Computed values

| formula | theory | remark | result |
|---|---|---|---|
| O/Al(100) (single adatom) | r²SCAN+rVV10 | this method missed its lab check on barriers; the adatom is metastable, as it's lower once it enters or rearranges the surface; it may sink or react before it hops; the adatom is partly embedded, or the surface buckles under it | hopping diffusion barrier in the easiest direction 0.357 eV |
| single Cu atom adsorbed on a pseudomorphic Ru bilayer on Pt(111) | GGA-PBEsol | not checked against measurements; the added element's arrangement is assumed | hopping diffusion barrier in the easiest direction 0.136 eV |
| V/Mo(110) (single adatom) | GGA-PBEsol | the same calculation in r2SCAN+rVV10 missed its lab check on barriers; functionals disagree on its spin | hopping diffusion barrier in the easiest direction 0.412 eV |
| Ge/W(100) (single adatom) | RPBE | the same calculation in r2SCAN+rVV10 missed its lab check on barriers | hopping diffusion barrier in the easiest direction 1.489 eV; hopping diffusion barrier in the second easiest direction 1.612 eV; barrier for exchange with a surface atom 1.907 eV |